Computed values

amorphous InGaZnO$_{4}$ with a low mass density of 5.24 g cm⁻³, O atom (bonded to 2 In and 1 Zn; 2.67 Å from the defect) at an O vacancy (charge 0; the missing O was bonded to 3 In and 1 Zn; nearest metals In at 1.5 Å, In at 2.0 Å, Zn at 2.8 Å, In at 2.8 Å and In at 3.3 Å) by HSE06 on r2SCAN geometries (remark: such values missed their lab check; a learned potential made the glass) -> C_Q(¹⁷O) 5.47 MHz